Simulation summary

formula	symmetry	case	functional	remark	result
AlB2-type TaB2	P6/mmm	+2.4% uniaxial strain along [11-20]	DFT-PBEsol	-	lowest optical phonon at the zone centre (negative if imaginary) 380.7 cm⁻¹
monoclinic HfNi3Si4	Pm	-1.5% isotropic strain within the (010) plane	r2SCAN-L	-	density of states within about 0.2 eV of the Fermi level 0.408 states/eV per atom; energy relative to the unstrained cell 5.616 meV/atom; mean in-plane stress, positive in tension -3.897 GPa
monoclinic Ba5SnS6	C2/m	+1.5% isotropic strain within the (100) plane	DFT (r2SCAN)	-	energy relative to the unstrained cell 2.868 meV/atom; mean in-plane stress, positive in tension 1.021 GPa
double perovskite Ca2LaNbO6	-	uniaxially strained by +0.5% along [001]	DFT-PBEsol	doubtful	hole mass (harmonic mean over directions) 3.362 m_e